First-principles data

Within rev-vdW-DF2, the band of the Ge-H stretch of GeH bonded to three Si (one mode per cell) at the reacting site before the step Cl* + H* → HCl(g) (at neighbouring atoms of two dimers in one row (Si-Cl and Ge-H)) on otherwise clean Si(001)-(2×1) surface (2.4 nm² cell) is found to have an average interatomic distance in the bonds that stretch of 1.549 angstrom.